First-principles data

PBEsol on HSE06 geometries gives substitutional Ti on the Hf site in HfZrO4 (hafnium zirconate) (space group #7) (polar orthorhombic phase, Hf and Zr in alternate (001) planes, charge +2, spin 1, about C1 symmetry, nucleus: O with 2 Zr at 2.19 to 2.31 Å, 1 Ti at 2.21 Å and 1 O at 2.49 Å, with the most spin) (remark: a lower, rearranged state exists) an isotropic ¹⁷O hyperfine coupling a of -11.4 MHz, an axial ¹⁷O hyperfine coupling b (A∥ = a + 2b) of -42.7 MHz, a quadrupole coupling eQVzz/h of ¹⁷O of -8.26 MHz and a net spin on the atom (in its Voronoi cell) of 0.590 electrons.
HSE06 (relaxed in HSE06) gives V_O defect in amorphous In-Ga-Zn oxide, In/Ga/Zn = 3/2/1 (remark: a learned potential made the glass; not checked against measurements) a standard deviation over samples of the long-range migration barrier from the deepest site (charge +2) of 0.16 eV.